DFT results

Calculations on the intermediate in the aqueous cleavage of the Si-Br bond of Si(SiH3)3-Br (a cluster model of silicon after a halogen's etch) by water (2 further explicit waters, in pure water, associative path; at this point: adduct) with B3LYP-D4/C-PCM yield a Si–Br_LG distance (LG: leaving group) of 2.825 angstrom, a Si–O bond distance (new bond) of 1.873 angstrom and a ∠(new ligand–central atom–leaving group) of 179 °.